Computed values

## MgTaPd6 in P4/mmm, In substituting for Mg, 1 in 4
PBEsol results
substitution energy: -0.03 eV

## magnesium iridium zinc boride Mg2Ir5ZnB2 in P4/mbm, platinum substitutional on iridium (Pt_Ir) (14-fold site), 1 out of 20
SOGGA results
density of states within about 0.4 eV of the Fermi level: 0.374 states/eV per atom

## strontium titanium oxide Sr3Ti2O6 in I4/mmm, nitrogen substitutional on oxygen (N_O) (next to 1 Ti), N doping level: 8.33%
PBEsol results
density of states within about 0.4 eV of the Fermi level: 0.335 states/eV per atom

## hafnium gallium antimonide Hf6GaSb2 in P-62m
PBEsol results
bulk modulus: 131 GPa

## cesium beryllium oxide Cs2BeO2 in C2/m, neutral hydrogen at an interstitial site (H_i), 30 atoms per supercell, pure elements as reference
LDA results
remark: doubtful: it includes the strain energy of another functional's geometry
defect formation energy: 0.83 eV

## SnZnGe2O6(001) slab in C2/c, film thickness 10.6 Å
HISS results
remark: doubtful: it includes the strain energy of another functional's geometry
surface energy: 0.57 J/m2

## indium gallium aluminum arsenide InGaAl4As6 in P3m1, neutral antisite aluminum on the arsenic sublattice (Al_As) (site 2 of 6), 48-site supercell
HSE06 results
calculated gap between filled and empty levels: 0.000 eV

## ruthenium palladium nickel germanide RuPd2NiGe2 in P4_2/nmc, (001) slab, film thickness 19.1 Å
r2SCAN results
density of states within about 0.2 eV of the Fermi level: 0.828 states/eV per atom

## lithium niobium oxide Li8NbO6 in R-3, nitrogen substitutional on oxygen (N_O), N doping level: 8.33%
PBEsol results
density of states within about 0.4 eV of the Fermi level: 0.286 states/eV per atom

## Hf3NbCN2(100) slab in I4mm, film thickness 6.7 Å
HSE06 results
density of states within about 0.2 eV of the Fermi level: 0.327 states/eV per atom

## skutterudite IrAs3, nickel substitutional on iridium (Ni_Ir), 1 out of 8
r2SCAN results
substitution energy: 1.67 eV

## HfTa3N6 in P21/m, neutral Ta vacancy (site 3 of 3), 40-atom cell
r2SCAN results
mean outward shift of the defect site's first shell of neighbours: 0.127 Å
largest shift of a host atom: 0.315 Å

## Sr2H2BrI in P4mm, neutral strontium vacancy defect (Vac_Sr) (site 1 of 2), 24-site supercell
r2SCAN results
mean outward shift of the defect site's first shell of neighbours: 0.500 Å
largest shift of a host atom: 0.511 Å

## indium tin oxide In4SnO8 in C2/m, neutral indium vacancy defect (Vac_In) (4-fold site), 26 atoms per supercell, pure elements as reference
optB86b-vdW results
remark: doubtful: it includes the strain energy of another functional's geometry
defect formation energy: 8.87 eV

## molybdenum aluminum carbide Mo3Al2C in P4_132
SCAN results
remark: doubtful: it includes the strain energy of another functional's geometry
energy of formation: -0.20 eV/atom

## Ga3BN2P2(11-20) slab in P3m1, film thickness 8.3 Å
r²SCAN+SOC results
electron affinity: 4.15 eV

## TaMo10 intermetallic in C2/m, (110) slab, film thickness 8.3 Å
r2SCAN results
mean distance to the nearest neighbour: 2.568 Å
distance between the film's outermost nuclei: 7.386 Å
shortest distance between two atoms: 2.445 Å

## BaZn2 intermetallic in Imma, strontium substitutional on barium (Sr_Ba), 1 out of 8
r2SCAN results
lattice constant a: 4.999 Å
lattice constant b: 8.067 Å
lattice constant c: 7.575 Å
mean distance from the doped site to its 16 nearest neighbours: 3.561 Å
change in volume per atom: -1.135 %

## ordered Hf0.5Zr0.5Ag, (110) thin film, ~7 Å thick
PBEsol results
work function: 4.20 eV

## IrPt intermetallic in P4/nmm, neutral iridium vacancy defect (Vac_Ir), 32-site supercell
r2SCAN results
mean outward shift of the defect site's first shell of neighbours: -0.051 Å
largest shift of a host atom: 0.078 Å

## VPt4Pd2 in C2/m, (110) surface, 7.0 Å film
optPBE-vdW results
remark: doubtful: it includes the strain energy of another functional's geometry
surface energy: 1.80 J/m2

## lanthanum cobalt iridium germanide LaCoIrGe2 in I-4m2, (100) slab, film thickness 8.2 Å
r2SCAN results
mean distance to the nearest neighbour: 2.481 Å
distance between the film's outermost nuclei: 6.814 Å
shortest distance between two atoms: 2.267 Å

## SnZnS2 in Cm
HSE06+D3 results
lattice constant a: 10.75 Å
lattice constant b: 3.801 Å
lattice constant c: 4.753 Å
density: 4.491 g/cm³
mean distance to the nearest neighbour: 2.400 Å
β of the conventional cell: 109.1 °

## IrAuSn4 intermetallic in P4/mmm, (101) slab, film thickness 7.5 Å
r²SCAN+SOC results
calculated band gap: 0.00 eV